amorphous indium gallium zinc oxide with an atomic ratio of In:Ga:Zn = 1:3:6, 11 O atoms (those within 4 Å of the defect) at interstitial H (charge -1; as H on metal; nearest metals Zn at 1.6 Å, Zn at 1.7 Å, Ga at 2.3 Å, Zn at 2.8 Å and In at 3.1 Å)
functional: r²SCAN
remark: not checked against measurements; a learned potential made the glass; usually not the lowest form at this charge; without the cell's charged background, about 0.2 eV higher per unit of positive charge
mean initial-state chemical shift in O 1s binding energy with respect to the same sites in the defect-free host: -0.22 eV

non-crystalline SiO2 with 4.1 surface OH groups per square nanometer, reaction O-H* + Al(iBu)3 → O-Al(iBu)2* + isobutane (Al(iBu)3 = triisobutylaluminium), cell footprint 1.45 nm²
functional: rev-vdW-DF2//r²SCAN+rVV10
remark: r2SCAN+rVV10 missed its lab check on barriers; one patch of a glass that a learned potential made; the reference surface relaxed to a lower form; the slab has a lower form
transition-state energy relative to the separated reactants: -0.93 eV

wurtzite AlN with 8.33% Zn and 8.33% Zr on the cation sublattice, (0001) film, -2% biaxial strain, one Al40Zn4Zr4N48 SQS
functional: r²SCAN+rVV10
CN_eff(Al): 4.0
mean bond distance of Al to its bonded neighbours: 1.877 Å
CN_eff(Zn): 4.0
mean bond distance of Zn to its bonded neighbours: 2.014 Å
CN_eff(Zr): 4.0
mean bond distance of Zr to its bonded neighbours: 2.039 Å

gas-phase reaction ZnHEt → ZnEt + H
functional: a collision-limit estimate on r²SCAN-D4//PBE0-D3(BJ)
remark: not checked against measurements
log10 k∞ (s⁻¹), upper bound, 200 °C: -18.3
log10 k∞ (s⁻¹), upper bound, 300 °C: -12.2
log10 k∞ (s⁻¹), upper bound, 400 °C: -7.9

amorphous Si3N4 with 4.3×10¹⁴ cm⁻² NH2 and 4.3×10¹⁴ cm⁻² NH, reaction [C5H7O2]* + Ru(EtCp)(dmpd) → dmpd* + [C5H7O2]Ru(EtCp) (Ru(EtCp)(dmpd) = (2,4-dimethylpentadienyl)(ethylcyclopentadienyl)ruthenium) at a full inhibitor layer of acetylacetone (enol) (bound by Hacac + NH2* → C5H7O2* + NH3; 3.4 per nm²), less one molecule per cell,, lateral cell area 1.16 nm², under 10 Pa of gas
functional: transition-state theory on HSE06-D3(BJ)//r²SCAN+rVV10
remark: not checked against measurements; crowded by its periodic images; from a constrained structure, not a true saddle; its edge-sharing tetrahedra may be unusually reactive; one patch of a glass that a learned potential made; the slab has a lower form; with estimated vibrations
log10 of the rate constant from the adsorbed state in s⁻¹ at 250 °C: -56.3

dissociation of adsorbed CH3NHCH into adsorbed CH3NHC and H on Co(0001)
functional: optB88-vdW//rev-vdW-DF2
remark: not checked against measurements
ΔEr (each adsorbed species calculated separately): -0.59 eV

orthorhombic Ti-Ni-Cu compound TiNi2Cu (Pmmn), upper face (110), I parallel to the (110) plane and ⊥ [001], single grain, diffuse surfaces (p = 0), lattice parameters with a less than b
functional: r²SCAN + a Boltzmann size-effect model
remark: not checked against measurements; its bulk resistivity comes from a calculation that missed its lab check
resistivity of a 5 nm wide square wire at 295 K: 26.8 μΩ-cm
resistivity of a 10 nm wide square wire at 295 K: 19.1 μΩ-cm
resistivity of a 20 nm wide square wire at 295 K: 15.2 μΩ-cm

gas-phase reaction SiMe3(StBu) → SiMe3(SH) + Me2C=CH2
functional: ωB97M-V//PBE0-D3(BJ)
remark: not checked against measurements
one-step enthalpic barrier at 298 K: 233.7 kJ mol⁻¹
ΔG‡ (298 K, 1 bar), one step: 227 kJ mol⁻¹
ΔG‡ (500 K, 1 bar), one step: 224 kJ mol⁻¹
ΔG‡ (700 K, 1 bar), one step: 222 kJ mol⁻¹